clean Mo(110), ordered monolayer of the carboxylic acid C19H38O2 (R-COOH → RCOO* + ½ H2, R = octadecyl), grafting density 4.09 molecules/nm², 2 per simulation cell by rev-vdW-DF2 (remark: this kind of calculation missed its lab check; a carboxylate has bent over, and binds through its carbon too) → d_SAM (top uncoated-surface atom to top adsorbate atom, excl. H) 18.0 Å
clean W(110), ordered monolayer of the thiol C4H10S (R-SH → RS* + ½ H2, R = butyl), grafting density 4.04 molecules/nm², 2 per simulation cell by rev-vdW-DF2 (remark: this kind of calculation missed its lab check) → d_SAM (top uncoated-surface atom to top adsorbate atom, excl. H) 6.0 Å
bare Cu(100), ordered monolayer of the thiol C12H23F3S (R-SH → RS* + ½ H2, R = 12,12,12-trifluorododecyl), 3.94 molecules per nm², 1 per cell by rev-vdW-DF2 (remark: this kind of calculation missed its lab check; without the metal adatoms that real thiolates bind) → d_SAM (top uncoated-surface atom to top adsorbate atom, excl. H) 13.8 Å
unmodified ZrO₂(1̄11) in the monoclinic phase, ordered monolayer of the phosphonic acid C12H27O3P (R-PO(OH)2 → RPO3H* + H*, R = dodecyl, H* on a surface anion), grafting density 4.51 molecules/nm², 2 per simulation cell by rev-vdW-DF2 (remark: this kind of calculation missed its lab check; a proton has passed between the heads, so the equation gives their average form) → d_SAM (top uncoated-surface atom to top adsorbate atom, excl. H) 14.8 Å